Simulation summary

crystal, symmetry, functional, calculated band gap Eg [eV]
orthorhombic Y₃NbO₇, #62, r2SCAN meta-GGA, 3.49